According to DFT-r2SCAN, the neutral V_Ge defect (next to 2 Ge, 4 Si, 4 Ti and 2 W) in WTiSiGe in Pmm2, No. 25 (32-atom cell) has a mean outward shift of the defect site's first shell of neighbours of -0.057 Å and a largest shift of a host atom of 0.141 Å.